Calculated properties

DFT-r2SCAN predicts that a lead atom occupying a manganese lattice site in CuAu-I-type PdMn (site fraction 1/16) has a DOS within ~0.4 eV of EF of 0.333 states/eV per atom, a spin polarization ratio near the Fermi energy of -0.67 %, a M_tot per cell of 4.277 μB and a maximum site-projected spin moment of 4.281 μB. GFN1-xTB (tight binding) gives a neutral C vacancy in Ge4SiC (I-4m2) (30-atom cell) a DOS within ~0.4 eV of EF of 0.343 states/eV per atom. DFT-r2SCAN gives Ta3Se4 (P63/m) a DOS within ~0.4 eV of EF of 0.367 states/eV per atom. DFT-PBEsol gives an iron atom occupying a cobalt lattice site (next to 2 Co, 6 Ni and 4 Pt) in Ni3Pt2Co3 (P-4m2) (site fraction 1/12) a DOS within ~0.4 eV of EF of 1.212 states/eV per atom, a spin polarization ratio near the Fermi energy of -54.06 %, a M_tot per cell of 33.39 μB and a maximum site-projected spin moment of 2.853 μB. DFT-PBEsol gives a gallium atom occupying an aluminum lattice site (site 2 of 2) in Al3Ru6Nb2Ti (C2/m) (site fraction 1/6) a DOS within ~0.4 eV of EF of 0.479 states/eV per atom. SOGGA gives a substitutional indium atom in face-centered cubic gold (site fraction 1/27) (remark: doubtful) a DOS within ~0.4 eV of EF of 0.334 states/eV per atom. DFT-PBEsol predicts that Sc7Ge2Te2 (Imm2) has a DOS within ~0.4 eV of EF of 1.023 states/eV per atom. DFT-r2SCAN predicts that Zn substituting for Cu in Ag3Cu (P-6m2) (1 in 9) has a DOS within ~0.4 eV of EF of 0.295 states/eV per atom. r²SCAN+SOC predicts that a neutral tungsten-on-niobium antisite defect in W2NbTaC3 (R3m) (supercell of 28 atoms) has a DOS within ~0.4 eV of EF of 0.441 states/eV per atom. r²SCAN+SOC gives Sn substituting for Po in La4PoTe3 (Pm-3m) (1 in 4) a DOS within ~0.4 eV of EF of 0.670 states/eV per atom. optB88-vdW gives La8RuIrPt2 (P2/m) a DOS within ~0.4 eV of EF of 1.016 states/eV per atom. mBEEF predicts that In2PdHf (P4/mmm) has a DOS within ~0.4 eV of EF of 0.398 states/eV per atom.